Compound	Case	Functional	Remark	a_iso(²⁷Al) [MHz]	²⁷Al anisotropic hyperfine constant b (A∥ = a + 2b) [MHz]
AlN (aluminum nitride)	complex formed by Y on the Al site and B on the Al site, charge +1, spin 1/2, about Cs symmetry, nucleus: Al with 4 N at 1.85 to 1.91 Å, 1.91 Å from the atom with the most spin, mean of 2 alike	DD-PBE0 on HSE06 geometries	the isotropic part lacks core polarization	-25.6	1.47
sapphire (alumina)	complex formed by the H interstitial and Zr on the Al site, charge -2, spin 1, about C3 symmetry, nucleus: Al with 1 H at 1.61 Å and 6 O at 1.88 to 2.15 Å, 3.4 Å from the atom with the most spin	PBEsol on HSE06 geometries	not a gapped ground state in this method; the isotropic part lacks core polarization	-0.91	-0.01